Computed values

optB88-vdW run on tetragonal GeAlAsSe [P4/mmm], (110)-oriented surface, d_slab = 10.9 Å finished: density of electronic states g(E) within roughly 0.2 eV on either side of the Fermi level = 0.205 states/eV per atom
GGA-PBEsol run on tetragonal CoCu2 [I4/mmm], (001)-oriented surface, d_slab = 11.0 Å finished: density of electronic states g(E) within roughly 0.2 eV on either side of the Fermi level = 0.895 states/eV per atom, electron spin polarization in an energy window around EF = -62.97 %, largest single-site spin moment (m_max) = 1.669 μB
GGA-PBE run on tetragonal CoPdNi [I4mm], (100)-oriented surface, d_slab = 6.6 Å finished: density of electronic states g(E) within roughly 0.2 eV on either side of the Fermi level = 1.179 states/eV per atom, electron spin polarization in an energy window around EF = -72.27 %, largest single-site spin moment (m_max) = 1.998 μB
GGA-PBE run on Mo2SiGe, (100) film, about 10 Å thick, with Nb for the outermost Mo finished: density of electronic states g(E) within roughly 0.2 eV on either side of the Fermi level = 0.648 states/eV per atom